DFT results

compound	symmetry	functional	theoretical E_gap [eV]
Al2Ge2O7	C2/m	HSE	5.70